| crystal | space group | theory | heat of formation [eV/atom] | expt. |
|---|---|---|---|---|
| Br4OW | I4, no. 79 | rev-vdW-DF2 | -1.2 | formation enthalpy = -548 kJ/mol (tetragonal) |